Q: What does r2SCAN give for the RuAl(110)/Cl/RuAl(110) sandwich (CsCl-type RuAl, 12.7 Cl atoms per nm²) (bottom-to-top order, close-packed directions parallel) (remark: an idealized interface)?
A: The net areal charge of the Cl from Bader (QTAIM) partitioning is -8.3 e/nm².